| Formula | Symmetry | System | Functional | Remark | Result |
|---|---|---|---|---|---|
| CuIn2PS2 | I-4m2 | self-trapped hole (STH) | r2SCAN meta-GGA | no self-trapped carrier was found | trapping energy 0.00 eV |
| CuGaS1.792Se0.208 | I-42d | random alloy | r2SCAN meta-GGA | - | formation energy -0.69 eV/atom |
| copper(II) triflate (CuC2S2O6F6) | P-1 | (001) surface, terminated by 2 F over F, from the bulk band edges | HSE06 hybrid DFT | - | electron affinity 4.49 eV |
| EuHgSn | P63mc | neutral Sn vacancy, tin chemical potential at its upper limit | r2SCAN meta-GGA | - | formation energy 1.51 eV |